Computed values

2H-WSe2 (P63/mmc), Li substituting for W, 1 in 18
functional: rVV10
remark: doubtful: the moment doesn't fit the electron count, so bands are partly filled on this k-mesh
cell spin magnetic moment: 1.999 μ_B
largest on-site spin moment: 0.148 μ_B

Mg3Pd12Ag (P4/mmm)
functional: OFR2
density of states within about 0.4 eV of the Fermi energy: 0.871 states/eV per atom

Al4NiRh2 (R-3m, No. 166), (10-11) surface plane, 14.1-Å-thick slab
functional: r2SCAN+rVV10
density of states within about 0.2 eV of the Fermi energy: 0.328 states/eV per atom

Zr4TiZn (Cmmm), (100) surface, 10.8 Å film
functional: r2SCAN
average nearest-neighbor distance ⟨dNN⟩: 2.888 angstrom
film thickness (nucleus to nucleus): 8.741 angstrom
shortest nearest-neighbor distance: 2.805 angstrom

AlCu2 (Cmcm, No. 63)
functional: PBEsol
average volume per atom: 12 Å3/atom

CoMn2Ni (I-4m2, No. 119)
functional: r2SCAN
remark: doubtful: it relaxed to a cell whose proportions differ from the given one's by over 8%
density of states within about 0.2 eV of the Fermi energy: 0.795 states/eV per atom
⟨vF⟩: 3.346 10⁵ m/s
spin polarisation near the Fermi level: -52.04 %
largest on-site spin moment: 3.670 μ_B

In2Se3Zr (P21/m, No. 11)
functional: B3PW91
calculated maximum gap around the Fermi energy: 0.578 eV
calculated HOMO-LUMO gap: 0.578 eV

Ba3Fe2O5Br2 (I213), N substituting for O (4-fold site), 1 in 10
functional: r2SCAN
remark: not the ground state
calculated maximum gap around the Fermi energy: 1.119 eV
calculated HOMO-LUMO gap: 1.119 eV

Al5Ni4Ru (P4/m, No. 83), (1 0 1) surface plane, 10.7-Å-thick slab
functional: SCAN+rVV10
density of states within about 0.2 eV of the Fermi energy: 0.507 states/eV per atom

SeZr (P4/nmm, No. 129)
functional: SOGGA
density of states within about 0.4 eV of the Fermi energy: 0.566 states/eV per atom

LiCu3ZrTe4 (P-43m)
functional: PBEsol0
median photon energy of the optical transitions: 5.720 eV

Ti2MoC2Si (P63mc), Al substituting for Ti (3-fold site), 1 in 16
functional: r2SCAN
cell parameter a: 3.067 angstrom
lattice constant c: 17.44 angstrom
mean distance between the dopant and its 3 nearest neighbours: 2.047 angstrom
relative change in volume per atom: -0.035 %

AlN6Sc4Y (Cm, No. 8), neutral N-site vacancy (next to 2 Al and 4 Sc), periodic cell with 24 atoms
functional: HSE06
calculated maximum gap around the Fermi energy: 0.394 eV
calculated HOMO-LUMO gap: 0.000 eV

AuSiY (P-6m2, No. 187), (11-20) surface plane, 6.4-Å-thick slab
functional: HSE06
density of states within about 0.2 eV of the Fermi energy: 0.409 states/eV per atom

CuMg4Y (Cmmm, No. 65), substitutional Ca impurity at the Mg site (site 6 of 6), 1 out of 32
functional: r2SCAN
density of states within about 0.4 eV of the Fermi energy: 0.503 states/eV per atom

FeNiTe8Y10 (P4/m, No. 83)
functional: LDA
remark: doubtful: it includes the strain energy of another functional's geometry
enthalpy of formation: -1.1 eV/atom

FK2N2 (C2/m, No. 12)
functional: rMS-RPBEl
density of states within about 0.2 eV of the Fermi energy: 0.465 states/eV per atom

L12 Ir3Ti (Pm-3m, No. 221)
functional: SG4
density of states within about 0.4 eV of the Fermi energy: 0.714 states/eV per atom

Al2AsB2N3 (Cm, No. 8), (0 1 0) surface plane, 4.0-Å-thick slab
functional: HSE12s+SOC
remark: doubtful: a label or description may not fit the structure that was computed
calculated smallest direct gap: 1.861 eV

AlIn4P4Sb (Imm2, No. 44)
functional: LDA
remark: doubtful: it includes the strain energy of another functional's geometry
enthalpy of formation: -0.2 eV/atom

As2HfMg (R-3m, No. 166), (11-20) surface plane, 11.4-Å-thick slab
functional: LDA
remark: doubtful: it includes the strain energy of another functional's geometry
surface formation energy: 1.2 J/m^2

AuFe4Ta (F-43m, No. 216), neutral Ta-site vacancy, periodic cell with 24 atoms
functional: r2SCAN
average outward movement of the atoms coordinating the defect site: -0.013 angstrom
maximum change in position of a host atom: 0.063 angstrom

Mo4V (C2/m, No. 12), (0 1 0) surface plane, 6.6-Å-thick slab
functional: HSE06
remark: doubtful: it includes the strain energy of another functional's geometry
surface formation energy: 3.4 J/m^2

Ir4Mg, (110) slab, thickness ≈ 13 Å, indexed as {210} in the underlying cubic cell
functional: HSE06
density of states within about 0.2 eV of the Fermi energy: 0.527 states/eV per atom

Au3In2Sb (Cmcm, No. 63), (0 1 0) surface plane, 11.1-Å-thick slab
functional: MGGAC
WF: 4.4 eV

Cd3Hg2S4Se (Imm2, No. 44)
functional: PET-MAD-S 1.6 (machine-learned potential)
average volume per atom: 26 Å3/atom

Ni2Sc2Si (C2/c, No. 15), (0 1 0) surface plane, 5.0-Å-thick slab
functional: MACE-MPA-0 (machine-learned potential)
surface formation energy: 1.5 J/m^2

CGe2Mn2Zr2 (I4/mmm, No. 139), (1 0 0) surface plane, 9.5-Å-thick slab
functional: PBEsol
magnetic moment per atom: 0.4 Bohr magnetons per atom

TiV3O8 (C222)
functional: r2SCAN
density: 4.149 g cm⁻³
average nearest-neighbor distance ⟨dNN⟩: 1.914 angstrom
cell parameter a: 5.334 angstrom
lattice constant b: 9.262 angstrom
lattice constant c: 5.325 angstrom
mean interatomic distance between titanium and its 6 nearest neighbouring atoms: 1.949 angstrom

In3N2P (P3m1, No. 156)
functional: r2SCAN
cell parameter a: 3.738 angstrom
lattice constant c: 18.41 angstrom

FeSb3SeTe3Y8 (R-3m, No. 166)
functional: PBEsol
average volume per atom: 27 Å3/atom

Cd2Zn3S2Se3 (R3m)
functional: Stillinger-Weber (force field)
remark: without LO-TO splitting
highest phonon wavenumber at q = 0 (without LO–TO splitting): 428 cm⁻¹